Computed values

According to r2SCAN+rVV10, SrLa₂AlO (P4/mmm, No. 123) has a closest La–O contact distance of 2.52 Å, a closest Sr–O contact distance of 2.53 Å and a closest Sr–Al contact distance of 3.57 Å.

At the r2SCAN level, MgHf₂Co₂ (P4/mbm, No. 127) shows a Fermi-level density of states g(EF) in the presence of SOC of 0.81 per eV per atom and an atomization energy per atom with SOC of 4.77 eV/atom.

According to HSE06, KSrCoCl₅ (C2/c, No. 15) has a computed band gap of 4.8 eV.

At the r2SCAN+rVV10 level, C13H22O (P-1) shows an average QTAIM charge of C of 0.07 e, an average QTAIM charge of H of 0.01 e and an average QTAIM charge of O of -1.25 e.

At the r2SCAN level, Ba2ZnWO6 (Fm-3m) shows an electron effective mass of 1.60 m0.

According to r2SCAN, Mn₃RuN (Pmmm, No. 47) has a shear elastic modulus of 101 GPa, a Young's modulus E of 245 GPa, a Poisson ratio (ν) of 0.22, a mass density of 7.85 g cm⁻³, a bulk modulus (K) of 145 GPa and an A^U of 0.18.

According to r2SCAN+U, Fe₆Ti₄O₁₅ (P1̄, No. 2) has a closest Ti–O contact distance of 1.84 Å and a closest Fe–O contact distance of 1.94 Å.

According to r2SCAN+U, nickelous nitrate (Pa3̄, No. 205) has a ratio of bulk modulus to shear modulus of 2.95, a speed of longitudinal sound waves of 5.17 km/s, a transverse wave speed cT of 2.50 km/s, an average sound velocity of 2.81 km/s, a TD of 373 K and a lower limit of lattice thermal conductivity of 1.1 W/(m·K).

According to r2SCAN+rVV10, UH₂Br₂ (C2/m, No. 12) has a cell volume per atom of 18 Å³/atom.

According to r2SCAN, Nb6RhZn (I4/mmm) has a resistivity–mean free path product along the worst axis of 18.3 ×10⁻¹⁶ Ω m².

At the r2SCAN level, CaPtInSn (Cmc21) shows a bare conduction-electron plasma energy Ep of 4.32 eV, a minimum unscreened ħω_p over polarizations of 3.87 eV, an energy of the lowest plasmon mode of 12.36 eV, an absorptance averaged over the solar spectrum in the opaque limit of 43 %, a daylight transmittance of a 10 nm film of 28 % and a hyperbolic window width of 0.00 eV.

According to r2SCAN, Zr₃SiO (Cmcm, No. 63) has an average interband contribution to Im(ε) in the 800–2500 nm range of 36.